First-principles data

B2GP-PLYP-D3(BJ)//ωB97X-D3(BJ) gives the gas-phase dissociation Mo(allyl)(CO)2 → Mo(allyl)(CO) + CO (remark: not checked against measurements; a ground state's spin is unsure; spin-contaminated) a bond cleavage energy at 0 K of 1.93 eV.